{"compound": "ordered In0.4Ga0.6As", "space_group": "I-4m2", "method": "PET-MAD-S 1.6 (machine-learned potential)", "volume [Å³/atom]": 25.0}
{"compound": "Hf1 S4 Sn1 (110)", "space_group": "Imma", "system": "film 10.3 angstroms in thickness", "method": "PBE0@PBE", "calculated smallest direct gap [eV]": 2.709}
{"compound": "β-ZrSi", "space_group": "Cmcm", "method": "GGA-PBEsol", "remark": "doubtful", "mean Fermi velocity [10⁵ m/s]": 4.869}
{"compound": "Ru2 Si3 W1 Zr3", "space_group": "Amm2", "method": "GGA-PBE", "lowest optical phonon at the zone centre (negative if imaginary) [cm⁻¹]": 121.3}
{"compound": "Hf2ZrS6", "system": "Sb substituting for S (next to 3 Hf) in a sheet, 1 in 18", "method": "GGA-PBEsol", "work function [eV]": 5.58}
{"compound": "Co1 Fe2 (110)", "space_group": "Cmme", "system": "film 3.5 angstroms in thickness", "method": "GGA-PBE", "density of states within about 0.2 eV of the Fermi level [states/eV per atom]": 0.968, "spin polarisation near the Fermi level [%]": -64.53, "largest spin moment on one atom [μB]": 2.777}
{"compound": "silicon monoarsenide", "system": "2D sheet", "method": "PBE+D3(BJ)", "electron affinity [eV]": 3.70}
{"compound": "In2PSb", "space_group": "R3m", "system": "(11-20) surface, 6.6 Å film", "method": "GGA-PBEsol", "ionization energy [eV]": 4.87}
{"compound": "Cl1 N1 Ti2", "space_group": "P-6m2", "method": "DFT-LDA", "remark": "doubtful: it includes the strain energy of another functional's geometry", "energy of formation [eV/atom]": -1.57}
{"compound": "Ag1 Zr2 (001)", "space_group": "I4/mmm", "system": "film 17.9 angstroms in thickness", "method": "PBEsol+SOC", "density of states within about 0.2 eV of the Fermi level [states/eV per atom]": 1.054}
{"compound": "diamond-cubic Ge", "space_group": "Fd-3m", "system": "(110) surface, 8.0 Å film, hydrogen-capped", "method": "RPBE", "ionization energy [eV]": 4.48}
{"compound": "Al4 Mg1 O8 Zn1", "space_group": "P1", "system": "Sn-on-Al substitution (Sn_Al) (site 4 of 4), 1/8 substitution", "method": "r²SCAN", "remark": "doubtful", "net spin moment of the cell [μB]": 0.125, "largest spin moment on one atom [μB]": 0.043}
{"compound": "ordered CdS0.6Se0.4", "space_group": "I-4m2", "method": "r²SCAN", "volume [Å³/atom]": 26.8}
{"compound": "Pb6SSe3Te2", "space_group": "P3m1", "method": "r²SCAN", "lattice constant a [Å]": 4.431, "lattice constant c [Å]": 21.68}
{"compound": "Cl1 P15 Th6 Y2", "space_group": "Cm", "method": "GGA-PBEsol", "remark": "doubtful: the average over energy may be far from the value at the Fermi level itself, and can even change the other way", "density of states within about 0.4 eV of the Fermi level [states/eV per atom]": 0.183}
{"compound": "C1 F1 K3 O3", "space_group": "R-3c", "system": "neutral F vacancy (V_F), 32-atom supercell", "method": "PBEsol+D3", "calculated widest gap near the Fermi level [eV]": 2.568, "calculated gap between filled and empty levels [eV]": 0.271}
{"compound": "ordered Ta0.5Nb0.5C (110)", "space_group": "P4/mmm", "system": "film 4.4 angstroms in thickness", "method": "GGA-PBE", "remark": "doubtful: it includes the strain energy of another functional's geometry", "surface energy [J/m2]": 1.61}
{"compound": "ellisite (Tl3AsS3)", "method": "GGA-PBE", "remark": "doubtful: it includes the strain energy of another functional's geometry", "energy of formation [eV/atom]": -0.31}
{"compound": "Al3 Ga1 N6 Sc2", "space_group": "Cm", "system": "neutral Sc vacancy (V_Sc) (site 1 of 2), 36-atom cell, chemical potentials of the pure elements", "method": "GGA-PBE", "remark": "doubtful: it includes the strain energy of another functional's geometry", "defect formation energy [eV]": 9.61}
{"compound": "Pt2Mo-type VNi2", "space_group": "Immm", "system": "(010) surface, 3.6 Å film", "method": "r²SCAN", "density of states within about 0.2 eV of the Fermi level [states/eV per atom]": 1.044, "spin polarisation near the Fermi level [%]": -0.24, "largest spin moment on one atom [μB]": 1.567}
{"compound": "InGaPAs", "space_group": "Pmn21", "system": "(100) surface, 4.1 Å film", "method": "GGA-PBE", "mean distance to the nearest neighbour [Å]": 2.411, "distance between the film's outermost nuclei [Å]": 2.619, "shortest distance between two atoms [Å]": 2.351}
{"compound": "C1 Hg1 O1 Sn1", "space_group": "R3m", "system": "neutral C vacancy (V_C), 64-atom cell, chemical potentials of the pure elements", "method": "r²SCAN", "defect formation energy [eV]": 0.30}
{"compound": "Ag6 In1 Sn1", "space_group": "Pmm2", "system": "Mg-on-In substitution (Mg_In), 1/4 substitution", "method": "GGA-PBE", "density of states within about 0.4 eV of the Fermi level [states/eV per atom]": 0.301}
{"compound": "InW", "space_group": "Pm-3m", "method": "DFT-LDA", "volume [Å³/atom]": 17.3}